Simulation summary

K3O9ScTa2 in No. 164, W on the Ta site (W_Ta), 25% W doping; HSE12s; density of states within about 0.4 eV of the Fermi level 0.405 states/eV per atom
HfZr3C2N2 in Pmm2, Ti substituting for Zr (site 3 of 3), 1 in 12; PBEsol; density of states within about 0.4 eV of the Fermi level 0.241 states/eV per atom
Bi2RuZr6 in No. 157, Hf on the Zr site (Hf_Zr) (14-fold site), 1 out of 18; OFR2; density of states within about 0.4 eV of the Fermi level 0.908 states/eV per atom
Fe4Mo in No. 2; PBEsol; density of states within about 0.4 eV of the Fermi level 0.798 states/eV per atom; spin polarisation near the Fermi level 5.99 %; shear modulus (Hill average) 97.72 GPa; Young's modulus (Hill average) 256.9 GPa; largest spin moment on one atom 2.186 μB; Poisson's ratio (Hill average) 0.315
Co2In3 in No. 164, neutral In vacancy defect (Vac_In) (11-fold site), supercell of 30 atoms; PBEsol; density of states within about 0.4 eV of the Fermi level 1.111 states/eV per atom; spin polarisation near the Fermi level -30.78 %; largest spin moment on one atom 0.955 μB
AgLa3N in No. 63, neutral La vacancy defect (Vac_La) (14-fold site), supercell of 30 atoms; PBEsol; density of states within about 0.4 eV of the Fermi level 0.938 states/eV per atom
ordered Y2NiSi0.5Ge1.5 in No. 8; r²SCAN; density of states within about 0.4 eV of the Fermi level 0.602 states/eV per atom
Si3Y5 in No. 140; HSE06; density of states within about 0.4 eV of the Fermi level 0.843 states/eV per atom